HfZrO4 [Pban], In substituting for Hf, 1 in 4 / LDA (remark: doubtful) / total magnetic moment per cell 0.364 μB / maximum site-projected spin moment 0.028 μB